Within DFT (PBEsol), the Ti-Pt-Ga compound TiPt₂Ga (No. 194) is found to have a volume of 15.8 Å³ per atom.